DFT results

With GAM, we obtain for BiInSb₂O₈ (No. 82) a volume of 13.4 Å³/atom.